{"compound": "amorphous InGaZnO_x (In/Ga/Zn molar ratio 3/2/1)", "system": "O atom (bonded to 1 Ga and 2 Zn; 2.79 Å from the defect) at an O vacancy (charge 0; the missing O was bonded to 2 In, 1 Ga and 1 Zn; nearest metals Ga at 1.5 Å, In at 2.1 Å, In at 2.6 Å, Zn at 2.9 Å and Zn at 3.0 Å)", "method": "LAK on r2SCAN geometries", "remark": "such values missed their lab check; a learned potential made the glass", "quadrupole coupling C_Q of ¹⁷O [MHz]": -2.90}